Within PET-OMAD-S (machine-learned potential), ordered PbSnSe0.5S0.5Te [Pm, #6] (-1% biaxial strain in the (001) plane) is found to have a V/N of 28.8 Å³ per atom.